Task: estimate the r2SCAN+D3(BJ) result for C3H5N9 in P-1 (-3% biaxial strain in the (001) plane) (remark: doubtful).
Answer: hole effective mass mh* harmonically averaged over directions 5.219 m_0

Task: estimate the HSE06 result for CoGa2Al6 in P-62m.
Answer: lowest zone-centre optic mode frequency (negative when imaginary) 93.58 cm-1

Task: estimate the r2SCAN result for Nb2MnIr2NiAl2 in P-4m2.
Answer: average DOS within approximately ±0.2 eV of the Fermi level 0.502 states/eV per atom

Q: What does M06-SX give for Pb₃Se₅Sn₃Te in P3m1?
A: The computed smallest direct gap is 0.232 eV.